Calculated properties

Crystal, Symmetry, Theory, Result
NaBi₂Cl₇, "P-1, #2", r2SCAN+rVV10, volume 27.6 Å³ per atom
Ti₃B₂, "P4/mbm, #127", r2SCAN, mean Bader basin volume (Ti) 10.9 Å³; mean Bader basin volume (B) 13.3 Å³